Computed values

Ba3LaMn2O8 (space group Amm2) by r2SCAN+U → volume 14.6 Å3/atom